Formula  Symmetry  Case  Theory  Remark  Result
ordered Ba0.5Ca0.5F  R-3m, no. 166  -  DFT (LDA)  -  VRH shear modulus G 20.37 GPa; VRH-averaged elastic modulus E 54.68 GPa; C11 89.06 GPa; C12 45.63 GPa; C13 39.71 GPa; C33 91.45 GPa
BaCa2Sn  Cmcm, no. 63  -  MACE-MPA-0 (machine-learned potential)  doubtful: it relaxed to a cell whose proportions differ from the given one's by over 8%  VRH shear modulus G 12.98 GPa; VRH-averaged elastic modulus E 32.90 GPa; νH 0.267; polycrystalline longitudinal sound velocity 3.419 km s⁻¹; S-wave velocity of the polycrystalline material 1.929 km s⁻¹; Debye temperature derived from elastic moduli 186.8 K
Pt3Ag2Cu2  C2/m  -  PET-OMat-S (machine-learned potential)  -  VRH shear modulus G 42.49 GPa; VRH-averaged elastic modulus E 117.1 GPa; νH 0.378; polycrystalline longitudinal sound velocity 3.854 km s⁻¹; S-wave velocity of the polycrystalline material 1.710 km s⁻¹; Debye temperature derived from elastic moduli 232.2 K
Co4Fe3Pd  P-6m2, no. 187  -  MACE-MPA-0 (machine-learned potential)  -  VRH shear modulus G 51.24 GPa; VRH-averaged elastic modulus E 138.0 GPa; C11 226.3 GPa; C12 127.3 GPa; C13 95.03 GPa; C33 266.1 GPa
K2HfPoO6  Fm-3m  -  DFT-PBEsol  -  VRH shear modulus G 99.71 GPa; VRH-averaged elastic modulus E 244.0 GPa; C11 342.6 GPa; C12 49.18 GPa; C44 76.65 GPa
PuIn2  Cmmm, no. 65  -  PET-OMat-S (machine-learned potential)  not the ground state  VRH shear modulus G 24.47 GPa; VRH-averaged elastic modulus E 62.49 GPa; maximum zone-centre vibrational frequency of the computational cell 141.2 cm⁻¹; νH 0.277; polycrystalline longitudinal sound velocity 2.782 km s⁻¹; S-wave velocity of the polycrystalline material 1.545 km s⁻¹
ZrCrAs  Pnma, no. 62  lattice fixed to that of ZrCrP  MACE-MPA-0 (machine-learned potential)  -  VRH shear modulus G 77.68 GPa; VRH-averaged elastic modulus E 209.0 GPa; νH 0.345; polycrystalline longitudinal sound velocity 6.350 km s⁻¹; S-wave velocity of the polycrystalline material 3.088 km s⁻¹; Debye temperature derived from elastic moduli 420.5 K
MnZnF4  P-1, no. 2  -  PET-OMat-S (machine-learned potential)  not the ground state  VRH shear modulus G 28.04 GPa; VRH-averaged elastic modulus E 75.54 GPa; maximum zone-centre vibrational frequency of the computational cell 460.6 cm⁻¹; energy relative to the ordered Pnc2 structure 1.351 meV atom⁻¹; νH 0.347; polycrystalline longitudinal sound velocity 5.304 km s⁻¹
Ba2SrCu3In9  Fmm2, no. 42  -  PET-MAD-S 1.6 (machine-learned potential)  -  VRH shear modulus G 28.77 GPa; VRH-averaged elastic modulus E 72.58 GPa; νH 0.261; polycrystalline longitudinal sound velocity 3.614 km s⁻¹; S-wave velocity of the polycrystalline material 2.055 km s⁻¹; Debye temperature derived from elastic moduli 230.2 K
Hf4NbC4  I4/m, no. 87  -  PET-MAD-S 1.6 (machine-learned potential)  -  VRH shear modulus G 141.9 GPa; VRH-averaged elastic modulus E 340.6 GPa; C11 396.4 GPa; C12 90.75 GPa; C13 71.34 GPa; C33 441.9 GPa
TlCrF6  R-3  -  DFT-PBEsol  -  VRH shear modulus G 21.89 GPa; VRH-averaged elastic modulus E 52.19 GPa; C11 49.95 GPa; C12 0.44 GPa; C13 27.56 GPa; C33 71.61 GPa
AgGa4AlSe8  P-42m, no. 111  lattice fixed to that of AgIn4AlSe8  DFT-r2SCAN  -  VRH shear modulus G 19.18 GPa; VRH-averaged elastic modulus E 44.42 GPa; C11 44.18 GPa; C12 13.44 GPa; C13 12.20 GPa
Ag2Cu2TiS4  I-42m  -  PET-OMat-S (machine-learned potential)  -  VRH shear modulus G 24.47 GPa; VRH-averaged elastic modulus E 64.55 GPa; C11 95.62 GPa; C12 36.72 GPa; C13 45.45 GPa; C33 88.54 GPa
Cu7Ag  Fm-3m  -  PET-OMAD-S (machine-learned potential)  -  VRH shear modulus G 49.26 GPa; VRH-averaged elastic modulus E 133.0 GPa; C11 180.7 GPa; C12 131.3 GPa; C44 77.94 GPa; νH 0.350
NiAl2Cu5  Pmmm, no. 47  -  PET-OMat-S (machine-learned potential)  -  VRH shear modulus G 38.57 GPa; VRH-averaged elastic modulus E 105.7 GPa; νH 0.371; polycrystalline longitudinal sound velocity 5.088 km s⁻¹; S-wave velocity of the polycrystalline material 2.305 km s⁻¹; Debye temperature derived from elastic moduli 335.1 K
Ta9Ir  C2/m, no. 12  -  PET-OMat-S (machine-learned potential)  -  VRH shear modulus G 55.70 GPa; VRH-averaged elastic modulus E 153.1 GPa; νH 0.374; polycrystalline longitudinal sound velocity 4.036 km s⁻¹; S-wave velocity of the polycrystalline material 1.809 km s⁻¹; Debye temperature derived from elastic moduli 232.8 K
Li3CuCl4  R3m, no. 160  -  PET-MAD-S 1.6+D3(BJ) (machine-learned potential)  -  VRH shear modulus G 9.68 GPa; VRH-averaged elastic modulus E 26.47 GPa; C11 51.05 GPa; C12 27.89 GPa; C13 22.41 GPa; C33 51.72 GPa
MgMnCoPt  F-43m, no. 216  -  MACE-MPA-0 (machine-learned potential)  -  VRH shear modulus G 51.10 GPa; VRH-averaged elastic modulus E 137.3 GPa; C11 165.5 GPa; C12 136.4 GPa; C44 110.0 GPa; νH 0.343
Sr2Pb2Mg2P2BiSb  Cm, no. 8  -  PET-MAD-S 1.6 (machine-learned potential)  -  VRH shear modulus G 19.55 GPa; VRH-averaged elastic modulus E 48.89 GPa; νH 0.250; polycrystalline longitudinal sound velocity 3.162 km s⁻¹; S-wave velocity of the polycrystalline material 1.825 km s⁻¹; Debye temperature derived from elastic moduli 196.0 K
ScPt2Pb  Cmcm, no. 63  -  MACE-MPA-0 (machine-learned potential)  -  VRH shear modulus G 28.31 GPa; VRH-averaged elastic modulus E 76.90 GPa; νH 0.358; polycrystalline longitudinal sound velocity 3.116 km s⁻¹; S-wave velocity of the polycrystalline material 1.464 km s⁻¹; Debye temperature derived from elastic moduli 180.2 K
In3PAs2  Pm, no. 6  Pm chemical order, 44% hetero-pairs  DFT-PBEsol  -  VRH shear modulus G 26.99 GPa; VRH-averaged elastic modulus E 70.15 GPa; νH 0.300; hardness (Vickers, empirical estimate) 4.076 GPa; polycrystalline longitudinal sound velocity 4.205 km s⁻¹; S-wave velocity of the polycrystalline material 2.249 km s⁻¹
YLuSi2O7  C2, no. 5  -  MACE-MPA-0 (machine-learned potential)  -  VRH shear modulus G 63.67 GPa; VRH-averaged elastic modulus E 166.1 GPa; νH 0.305; polycrystalline longitudinal sound velocity 6.737 km s⁻¹; S-wave velocity of the polycrystalline material 3.571 km s⁻¹; Debye temperature derived from elastic moduli 504.5 K
CeNF  R-3m, no. 166  lattice fixed to that of ThNF  SevenNet-0 (machine-learned potential)  -  VRH shear modulus G 31.42 GPa; VRH-averaged elastic modulus E 74.93 GPa; C11 155.3 GPa; C12 64.95 GPa; C13 25.69 GPa; C33 19.19 GPa
MgHg2ZnTe4  I-4, no. 82  lattice fixed to that of CdHg2ZnTe4  MACE-MPA-0 (machine-learned potential)  -  VRH shear modulus G 15.20 GPa; VRH-averaged elastic modulus E 39.80 GPa; C11 47.35 GPa; C12 28.02 GPa; C13 28.57 GPa; C33 47.04 GPa